Computed values

Q: What does SevenNet-0 (machine-learned potential) give for neutral Vac_Pd in V2Pd (Fd-3m) (24-atom host supercell, V-rich regime)?
A: The formation enthalpy is 2.29 eV.

Task: estimate the MACE-MPA-0 (machine-learned potential) result for neutral V_O (next to 2 Bi) in Ba4ScBi3O12 (Im-3m) (40-atom cell, chemical potentials of the pure elements).
Answer: formation enthalpy 1.99 eV

Task: estimate the GGA-PBEsol result for neutral V_Cd in YbCu4Cd (F-43m) (24-atom cell, chemical potentials of the pure elements).
Answer: formation enthalpy 1.54 eV

Task: estimate the MACE-MPA-0 (machine-learned potential) result for neutral V_Te in Cu2MoTe4 (I-4) (35-atom cell, chemical potentials of the pure elements) (remark: doubtful: it includes the strain energy of another functional's geometry).
Answer: formation enthalpy 2.22 eV

Task: estimate the r²SCAN result for neutral Ga_Ir in Mn2IrCo3Ga2 (P-4m2) (32-atom cell, chemical potentials of the pure elements).
Answer: formation enthalpy 0.63 eV

Task: estimate the HSE result for neutral V_Au (next to 3 Au) in Sr2Au3Ga (Pmm2) (24-atom cell, chemical potentials of the pure elements) (remark: doubtful: it includes the strain energy of another functional's geometry).
Answer: formation enthalpy 1.03 eV

Q: What does r²SCAN+SOC give for neutral V_Sn (site 3 of 4) in ordered Si0.5Ge0.1Sn0.4 (Imm2) (30-atom cell, chemical potentials of the pure elements) (remark: doubtful: it includes the strain energy of another functional's geometry)?
A: The formation enthalpy is 3.27 eV.

Q: What does BEEF-vdW give for neutral V_Ag in AuAgCuIn (P3m1) (36-atom cell, chemical potentials of the pure elements) (remark: doubtful: it includes the strain energy of another functional's geometry)?
A: The formation enthalpy is 0.48 eV.

Task: estimate the r²SCAN+D3(BJ) result for a neutral Y-on-In antisite in YZnIn2 (P4/mmm) (32-atom cell, from the pure elements).
Answer: formation enthalpy 0.76 eV

Q: What does DFT-LDA give for neutral Bi_Na (site 1 of 2) in Na2BiInSe4 (P2/m) (32-atom cell, chemical potentials of the pure elements) (remark: doubtful: it includes the strain energy of another functional's geometry)?
A: The formation enthalpy is 1.97 eV.

Task: estimate the PET-MAD-S 1.6 (machine-learned potential) result for a neutral Cu-on-Ta antisite in KCu2TaSe4 (Pm) (32-atom cell, from the pure elements).
Answer: formation enthalpy 4.53 eV

Task: estimate the GGA-PBEsol result for neutral V_N in Ca2PtAuN (P4/mmm) (30-atom cell, chemical potentials of the pure elements).
Answer: formation enthalpy 1.48 eV

Q: What does r²SCAN give for a neutral Sn-on-Zr antisite (13-fold site) in Zr2Ni3Sn2 (R3m) (28-atom cell, from the pure elements)?
A: The formation enthalpy is 2.51 eV.

Q: What does GGA-PBEsol give for a neutral S-on-Sn antisite (next to 6 S) in ZrSnS3Se (C2/m) (24-atom cell, from the pure elements)?
A: The formation enthalpy is 2.38 eV.

Q: What does DFT-LDA give for neutral V_Te in a sheet of Ti2SiAsTe2 (24-atom cell, chemical potentials of the pure elements) (remark: doubtful: it includes the strain energy of another functional's geometry)?
A: The formation enthalpy is 2.72 eV.

Task: estimate the PET-OMat-S (machine-learned potential) result for a neutral Si vacancy (next to 8 Mo and 2 Si) in TaVMo8Si6 (C2) (32-atom cell, from the pure elements).
Answer: formation enthalpy 2.33 eV